* a-SiO2 surface at a coverage of 4.1 OH/nm², band of the O-H stretch of hydrogen-bonded OH bonded to Si (the lower in wavenumber of 2 such; one mode per cell) at the reacting site after the step (O)2Hf(NEtMe)2* + H2O → (O)2Hf(NEtMe)(OH)* + HNEtMe (earlier: Hf(NEtMe)4 binds at O-H and loses NEtMe as HNEtMe, then the grafted group loses NEtMe as HNEtMe to another O-H), cell covering 1.5 square nanometres: r2SCAN+rVV10 (remark: such values missed their lab check in r2SCAN+rVV10; one small patch, and a learned potential made the glass; the product may have lower forms) wave number (harmonic) 3327 cm-1, harmonic frequency with H replaced by D 2427 cm-1